Crystal & Symmetry & Case & Method & Result \\
\hline
V4SnGe3H4 & P-6m2 & - & PBEsol & mean atomic volume 10.8 Å³ per atom \\
NaH & Fm-3m & (110) surface, 8.5 Å film & HSE06 & theoretical lowest direct bandgap 4.377 eV \\